[r2SCAN+rVV10] Pca2_1 ZrO2 (001) slab in vacuum (7 cation layers), polar axis: c, adsorbates: none, face labels: as-cut polarization (remark: not checked against measurements; the film left that phase as it relaxed, and what it became depends on the search): cation sublattice layer spacing L1–L2 (L1 at the positive face of the polarization P) = 2.728 Å, cation sublattice layer spacing L2–L3 (L1 at the positive face of the polarization P) = 2.648 Å, cation sublattice layer spacing L3–L4 (L1 at the positive face of the polarization P) = 2.658 Å, cation sublattice layer spacing L4–L5 (L1 at the positive face of the polarization P) = 2.651 Å, cation sublattice layer spacing L5–L6 (L1 at the positive face of the polarization P) = 2.655 Å, cation sublattice layer spacing L6–L7 (L1 at the positive face of the polarization P) = 2.662 Å
[r2SCAN+rVV10] Pca2_1 HfO2 (001) slab in vacuum (4 cation layers), polar c axis, 2 O replaced by 2 F apiece on each surface per 26 Å² cell, faces labeled by the as-cut polarization (remark: not checked against measurements; the film left that phase as it relaxed, and what it became depends on the search): cation sublattice layer spacing L1–L2 (L1 at the positive face of the polarization P) = 2.808 Å, cation sublattice layer spacing L2–L3 (L1 at the positive face of the polarization P) = 2.319 Å, cation sublattice layer spacing L3–L4 (L1 at the positive face of the polarization P) = 2.808 Å
[r2SCAN+rVV10] a free-standing (101) film of 4 cation layers cut from rutile (P42/mnm) SnO2, bare (remark: not checked against measurements): separation of cation layers 1 and 2 (layer 1 outermost, mean of the two faces) = 2.601 Å, separation of cation layers 2 and 3 (layer 1 outermost, mean of the two faces) = 2.680 Å
[r2SCAN+rVV10] Pca2_1 Hf0.5Zr0.5O2 (111) slab in vacuum (3 cation layers), polar along c, Hf and Zr ordered in alternate layers, positive face carrying 1 extra OH⁻ and negative face 1 extra H⁺ per 45 Å² (remark: not checked against measurements): cation sublattice layer spacing L1–L2 (L1 at the positive face of the polarization P) = 2.966 Å, cation sublattice layer spacing L2–L3 (L1 at the positive face of the polarization P) = 2.933 Å